Computed values

r2SCAN predicts that the Ca2PaN3(311) surface (space group No. 63) (remark: perhaps lowered by a distortion) has a γ_surf of 0.73 J m⁻².

r2SCAN predicts that Ta4MnAl7 (space group No. 166) has an E_form of -0.35 eV/atom.